First-principles data

compound	symmetry	method	result
BaAgTeF	P4/nmm	r2SCAN+rVV10	total magnetic moment per atom 0.00 μB/atom
SmRh2Ge2 (100) surface	P4/nmm	r²SCAN	E_vac − E_F 4.09 eV